Compound  Space group  Method  Net magnetic moment [μB per atom]
orthorhombic InRuAs₂  Pmn2₁  r2SCAN+rVV10  0.00